DFT-HSE06 gives Sr replacing Zr in m-zirconium(IV) oxide (spin magnetic moments of 0 and 1 μB in charge states 0 and -1, respectively, metastable in charge state -1) (remark: one charge is never the lowest (negative U); one vibration describes it poorly; from an extrapolated curve; such values missed their lab check) a HR factor, q = 0, starting at the q = -1 geometry of 39.
DFT-r2SCAN predicts that an In atom (bonded to 6 O; 3.02 Å from the defect) at an O vacancy holding one H (charge -1; as H on metal; the missing O was bonded to 2 In and 1 Ga; nearest metals Ga at 1.5 Å, In at 2.0 Å, In at 2.6 Å, In at 3.2 Å and Ga at 3.2 Å) in indium gallium oxide (amorphous, 2 In per 1 Ga) (remark: not checked against measurements; a learned potential made the glass; it may ionize in a larger cell; metals trap two of the electrons, and in HSE06 such forms are almost never as stable as charge +1; without the cell's charged background, about 0.2 eV higher per unit of positive charge; with the core hole its sign may differ) has an initial-state indium 1s core-electron binding energy minus its mean value in the film without defects of -0.07 eV and an initial-state ΔBE(In 1s) vs. the same atom without the defect of 0.09 eV.
optB88-vdW//rev-vdW-DF2 predicts that CCCHCHCHCC(ads) → CCHCHCHCC(ads) + C(ads) on Rh(100) (remark: not checked against measurements) has a ΔE_rxn (species adsorbed separately) of -0.46 eV.
r²SCAN on r²SCAN+rVV10 geometries gives one triplet O2 molecule in non-crystalline ZrSiO4 (lowest-energy interstitial site of one cell, centre 2.42 Å from the nearest pristine host atom, shortest nonbonded contact O···O 2.60 Å) (remark: not checked against measurements; a learned potential made the glass; the search can miss sites where the gas takes an electron or reacts) a solution energy (relative to the free gas, negative if bound) of 0.32 eV.
HSE06 on r²SCAN+rVV10 geometries gives a free-standing Hf0.5Zr0.5O2 slab (parent phase: tetragonal P42/nmc, orientation: (100), cation layers: 8) (indexing cell 3.6 × 3.6 × 5.2 Å, alternate-plane Hf/Zr order, adsorbate per face: 1 O as peroxide per 37 Å²) (remark: not checked against measurements; it may have no barrier to the lower form; only metastable; the k-mesh can miss a band edge) a depth of the bulk conduction band minimum below the higher of the two surface vacuum levels of 1.79 eV and an electron affinity from the bulk CBM at the surface with the lower vacuum level of 1.76 eV.
PBEsol on HSE06 geometries gives Si on Hf's site next to W on Hf's site in monoclinic HfO2 (P21/c) (charge 0, spin 1, about C1 symmetry, nucleus: O with 1 W at 2.03 Å and 2 Hf at 2.03 to 2.12 Å, 2.03 Å from the atom with the most spin) an isotropic hyperfine parameter a for ¹⁷O of 2.82 MHz, a ¹⁷O anisotropic HFCC A_aniso (A∥ = A_iso + 2A_aniso) of -2.41 MHz, a ¹⁷O NQCC of -2.74 MHz and an integrated spin magnetization in the atom's Voronoi volume of 0.083 electrons.
LAK on r²SCAN geometries gives an O atom (bonded to 1 In and 2 Ga; to 1 In and 3 Ga without the defect; 2.88 Å from the defect) at interstitial H (charge +1; as a hydroxyl; nearest metals Ga at 2.5 Å, In at 2.6 Å, Ga at 2.6 Å, Ga at 2.7 Å and In at 2.8 Å) in indium gallium oxide (amorphous, 1 In per 5 Ga) (remark: such values missed their lab check; a learned potential made the glass) a C_Q (e²qQ/h) of ¹⁷O of 3.42 MHz.
r²SCAN-D4//ωB97X-D3(BJ) gives the gas-phase protolysis GeH4 + HN(CH3)2 → GeH3N(CH3)2 + H2 (remark: the same calculation in ωB97M-V missed its lab check on activation energies) a 298 K activation enthalpy for the singlet channel measured from the separated-reactant asymptote of 162.7 kJ mol⁻¹.
r²SCAN on HSE06 geometries predicts that a complex of As replacing Si and Mg replacing Si in 4H-carborundum (4H polytype, charge +1, spin 1, on the hexagonal site of Si and the quasi-cubic site of Si, about Cs symmetry, nucleus: C with 3 Si at 1.85 to 1.86 Å and 1 Mg at 2.13 Å, with the most spin) (remark: in a test radical the isotropic part was over 25% off the all-electron value) has a carbon-13 contact hyperfine coupling of 34.4 MHz and an anisotropic ¹³C HFC A_aniso (A∥ = A_iso + 2A_aniso) of 22.4 MHz.
PBE0-D3(BJ) on r²SCAN+rVV10 geometries gives the reaction Si-C + CH3OH → Si-OCH3 + H-C of one molecule with one Si-C bond in amorphous organosilica (SiCOH) with a quarter of its siloxane linkages replaced by Si-CH2-Si (represented by Si32C16O48H32) (site selected as typical, Si–C distance 1.86 Å, first shell of 2 O and 2 C for the attacked Si, 2 H and 2 Si for the leaving C, Si–C–neighbor angles 108°, 110°, 118°) (remark: the glass is a bond-switching model) a calculated gamma-point energy gap of the simulation cell before exposure to the molecule of 7.01 eV, a calculated Γ-point band gap of the supercell in the pre-reaction complex of 7.07 eV, a calculated gamma-point energy gap of the simulation cell at the TS geometry of 6.55 eV and a calculated band gap E_g of the simulation cell (Γ point, product) of 7.03 eV.
RPBE//rev-vdW-DF2 gives Ni(CO)4 on Al/Ni-terminated NiAl(110) in the presence of preadsorbed C2H5 (2.1 × 10¹⁴ cm⁻²) (cell cross-section 0.94 nm^2) (remark: the same calculation in rev-vdW-DF2 missed its lab check on clean surfaces; an adsorbed state may be short-lived) a shift in adsorption energy vs. the clean surface (positive if weaker) of 0.49 eV.
ωB97M-V/SMD//B3LYP-D4 gives Ge–Si bond cleavage in Ge(SiH3)2F-SiH3 (a cluster model of SiGe) by OH⁻ in aqueous solution (3 additional explicit water molecules, 1 M etchant, associative mechanism) (remark: this method missed its lab check; ωB97M-V's barriers for Ge and SiGe are far above those from measured etch rates) a Gibbs free energy barrier at 25 °C (largest rise from the reactants or any preceding minimum) of 105.7 kJ mol⁻¹, a log10(k_Eyring/s⁻¹) per bond at 25 °C with 1 mol/L etchant of -5.7 and a log_10 of the second-order transition-state theory rate constant per bond in M⁻¹ s⁻¹ (25 °C, dilute limit) of -2.6.
rev-vdW-DF2 predicts that the reaction MoBr2* → MoBr* + Br* on Si-terminated Mo5Si3(110) (remark: this method missed its lab check) has an activation barrier relative to the adsorbed reactant of 1.37 eV.
HISS gives a complex of Si replacing Ga and the F interstitial in indium gallium zinc oxide (P2/m) (ordered cations, spin moment of 2 μB in the +2 charge state and 1 μB in the +1 charge state) (remark: the same atoms are lower as another defect; the pair isn't bound at some charges; such values missed their lab check) a full width at half maximum of the emission band at 0 K for electron capture at charge +2 of 0.54 eV.
DFT-r2SCAN gives cleavage on the (210) plane of molybdenum (Im-3m) (interlayer spacing 0.70 Å at the cleavage plane) (remark: r2SCAN probably overstates the clean faces' magnetism) a cohesive stress at a rigid separation of 0.15 Å of 20.4 GPa, a cohesive stress at a rigid separation of 0.3 Å of 32.8 GPa, a cohesive stress at a rigid separation of 0.45 Å of 39.2 GPa, a cohesive stress at a rigid separation of 0.6 Å of 41.3 GPa, a cohesive stress at a rigid separation of 0.8 Å of 39.8 GPa and a cohesive stress at a rigid separation of 1.05 Å of 34.9 GPa.
PBE0-D3(BJ)//ωB97X-D3(BJ) gives the metathesis reaction Ti(C2H5)2F2 + Zn(C2H5)2 → Ti(C2H5)3F + Zn(C2H5)F in the gas phase (remark: not checked against measurements) a ΔH_r(T = 298 K) of 106.6 kJ mol⁻¹.
DFT-r2SCAN predicts that the Ar interstitial in aluminium (Fm-3m) (ground-state configuration, Ar kicks out Al and occupies its site, 15 Al neighbours, host Al off lattice sites, μ_Ar from Ar(g)) (remark: not checked against measurements; the small cell strains the interstitial, raising its energy) has a solution energy without ZPE correction of 8.39 eV and a solution energy E_sol including zero-point energy of 8.43 eV.
r²SCAN+rVV10 predicts that the etch step (*O)SiF3 + CHF3(g) → *OCHF2 + SiF4(g) (CHF3 breaking the last Si-O back bond; once the site has reacted with 2 HF) on OH-functionalized amorphous SiO2 at 4.1 OH/nm² (at the silicon atom originally bound to fluorine at 1.56, 1.57 and 1.57 Å and to oxygen at 1.60 Å, with the 1.60 Å bond being cleaved, 1.45 nm² slab model) (remark: one patch of a glass that a learned potential made; one site of one small amorphous model; the saddle may be that of another motion; the surface is metastable, as it has a lower form) has a zero-point vibrational energy (ZPVE) correction to the barrier height from the adsorbed state of -0.06 eV and a ZPE correction to E_TS (referenced to the separated reactants) of -0.03 eV.
r²SCAN ΔSCF predicts that a Ga atom (with a share of the trapped electrons; neighbours O at 1.87, 1.88 and 1.92 Å; nearest metal Zn at 2.39 Å; 3.56 Å from the defect) at an O vacancy holding one H (charge -1; as H on metal; the missing O was bonded to 1 In and 3 Zn; nearest metals Zn at 2.0 Å, Zn at 2.2 Å, In at 2.2 Å, Zn at 2.4 Å and Zn at 3.2 Å) in non-crystalline In–Ga–Zn oxide with [In]:[Ga]:[Zn] = 2:1:3 (remark: not checked against measurements; a learned potential made the glass; it may ionize in a larger cell; metals trap two of the electrons, and in HSE06 such forms are almost never as stable as charge +1; without the cell's charged background, about 0.2 eV higher per unit of positive charge) has a Ga 2p chemical shift in binding energy, referenced to the average of all Ga sites in the defect-free film of -0.65 eV.
RPBE-D3//r²SCAN+rVV10 gives SiH2(NEt2)2 adsorbed on Si(111), with one Cl on each top Si atom (0.65 intact molecules per nm²) (remark: not checked against measurements; the gap nearly closes, so it's sensitive to the cell and method) an E_ad (negative values indicate attraction to the surface) of -0.53 eV.
DFT-r2SCAN predicts that interstitial Au in zinc-blende AlP (F-43m) (remark: a lower state may be missing) has a number of unpaired electrons in the +1 charge state of 0.0 and a number of unpaired electrons in the 0 charge state of 1.
DFT-r2SCAN predicts that a complex of a vacancy on the Sc sublattice and the H interstitial in bixbyite scandium sesquioxide (charge -2, C1 symmetry, atom: the defect's H, with 1 O as neighbours) has an Einstein frequency along the stiffest axis (all other atoms fixed) of 3300 1/cm, a single-atom vibrational frequency along the axis of intermediate stiffness with all other atoms frozen of 903 1/cm and an Einstein-oscillator wavenumber ν̃_E for one atom vibrating along its axis of smallest force constant in an otherwise rigid lattice of 687 1/cm.
r²SCAN+rVV10 on rescaled r²SCAN geometries gives B trapped at a vacancy of C in columbium carbide (Fm-3m) (B coordinated by 6 Nb, vacancy formation energy included, B from B2H6 releasing H2, removed C referenced to elemental C) (remark: not checked against measurements; the defect's cell may have distorted, which slightly raises its energy) a solution energy without ZPE correction of 0.22 eV and an E_sol incl. r2SCAN ZPE of -0.10 eV.
DFT-PBEsol gives migration of the complex of substitutional Cl and a vacancy on Al sites along the Σ3 (112) symmetric tilt grain boundary about [1-10] in CsCl-structured IrAl (remark: not checked against measurements) an energy change on moving the defect from bulk IrAl to the boundary (negative if energetically favourable) of -0.29 eV.
DFT-r2SCAN predicts that the (111) surface of iron monoaluminide (Pm-3m) (16.4 Å thick slab, stepped cleavage, 4.02 × 6.96 Å surface cell, Al atom 0.01 Å below the topmost atom) (remark: a lower, probably false magnetic state was set aside) has a Bader charge of 1.49 e and a closest Al-Fe contact of 2.344 angstrom.
DFT-PBEsol predicts that monoclinic (P21/c) Hf0.25Zr0.75O2 with Mg on 6.25% of the cation sites and compensating vacancies on 3.12% of the O sites (stress-free, one quasi-random Zr23Hf7Mg2O62 cell) (remark: not checked against measurements) has an average ion-clamped dielectric constant ε_∞ of 5.05.
DFT-HSE06 gives Pd on Al's site in wurtzite AlN (P63mc) (charge -1, spin 1, about Cs symmetry, nucleus: Al with 4 N at 1.85 to 1.91 Å, 3.09 Å from the atom with the most spin, mean of 2 alike) a ²⁷Al C_Q of -4.53 MHz, an asymmetry parameter η of 0.81, an integrated spin magnetization in the atom's Voronoi volume of 0.003 electrons, a spin-up minus spin-down s occupation in the atom's PAW sphere of -0.001 electrons, a spin-up minus spin-down p occupation in the atom's PAW sphere of -0.001 electrons and a d-projected spin magnetization within the atom's PAW sphere of 0.002 electrons.
a collision-limit estimate on CCSD(T)//PBE0-D3(BJ) with Lindemann falloff gives the gas-phase reaction cyclo[C(CHCHO)CHCHCHCH] → cyclo[C(CHCO)CHCHCHCH] + H (remark: not checked against measurements) a log10 of the upper limit to the rate constant in s⁻¹ at 300 °C in 100 Pa of N2 of -12.5.
TASK predicts that indium substituting for hafnium near the interface of amorphous HfO2 on amorphous InGa3Zn2O8 (within a-HfO2, 1.5 Å beyond interface 1, first shell of 5 O) (remark: one site in one model; shallow levels aren't counted) has a thermodynamically stable charge state with E_F at the valence band maximum of amorphous InGa3Zn2O8 of 0.00 e and a defect charge state with the Fermi level at the conduction band edge of amorphous InGa3Zn2O8 of -1 e.
HSE06 on r²SCAN geometries gives an In atom (bonded to 6 O; to 5 O without the defect; 2.75 Å from the defect) at interstitial H (charge -1; as a hydroxyl; nearest metals Zn at 2.5 Å, In at 2.6 Å, In at 2.8 Å, Zn at 2.8 Å and In at 3.5 Å) in indium zinc oxide (amorphous, 1 In per 1 Zn) (remark: such values missed their lab check, which had only other elements; a learned potential made the glass; it may ionize in a larger cell; metals trap two of the electrons, and in HSE06 such forms are almost never as stable as charge +1; includes a lasting rearrangement of the glass) a ¹¹⁵In quadrupole coupling C_Q (eQV_zz/h) of 178 MHz.
DFT-r2SCAN predicts that a free-standing 1.77 nm thick (111) film of cobalt monosilicide (P2_13) (asymmetric slab of 28 atomic layers, Co-terminated top surface cut 0.71 Å above the next Si layer, T = 300 K, transport along [10-1]) (remark: not checked against measurements; magnetic here, unlike the bulk, perhaps spuriously; functionals differ widely on its moments) has a width-normalised Sharvin conductance G_Sh/W of 1.61 G₀/nm, a specific ballistic conductance G_b/A of 0.0704 ×10¹⁵ S/m², a ballistic conductance per unit area relative to bulk of 1.07, a conductivity ratio σ/σ_bulk assuming equal, constant relaxation times of 0.825 and a majority-spin ballistic conductance fraction G_maj/(G_maj + G_min) of 91 %.
DFT-r2SCAN predicts that K replacing Ti in Ti2AlC (P6_3/mmc) (remark: not checked against measurements) has a K impurity formation energy, referenced to bulk K and bulk Ti of 6.27 eV.